crystal; case; method; remark; nuclear quadrupole coupling constant C_Q of ⁷¹Ga [MHz]
amorphous phase of InGaZnO₄ (270 K/ps quench); "Ga atom (bonded to 4 O; 3.63 Å from the defect) at an O vacancy holding two H (charge 0; as two H on metals; the missing O was bonded to 3 Zn; nearest metals Zn at 1.6 Å, Zn at 2.1 Å, Zn at 2.3 Å, Zn at 3.1 Å and In at 3.7 Å)"; LAK on r²SCAN geometries; "such values missed their lab check; a learned potential made the glass; the sign means little, as η is near 1"; 13.1